crystal	space group	case	functional	remark	surface energy [J/m²]
V₃SiC (001) surface	Pnma	thickness t = 22.2 Å	vdW-DF3-opt2	doubtful: it includes the strain energy of another functional's geometry	3.0